r2SCAN run on wurtzite AlN with 33.3% Zn and 16.7% Ta on the cation sublattice, zero pressure, one Al24Zn16Ta8N48 SQS (remark: the same calculation in r2SCAN+rVV10 missed its lab check; linear only in small strains) finished: electromechanical coupling kt² = 18.0 %
r2SCAN + a Boltzmann size-effect model run on CrB-type NbB [Cmcm], (110) top surface, current along [001], single crystal with fully diffuse surfaces (remark: not checked against measurements; its bulk resistivity comes from a calculation that missed its lab check) finished: square-wire resistivity at 295 K (5 nm wide) = 33.6 μΩ cm, square-wire resistivity at 295 K (10 nm wide) = 20.9 μΩ cm, square-wire resistivity at 295 K (20 nm wide) = 14.4 μΩ cm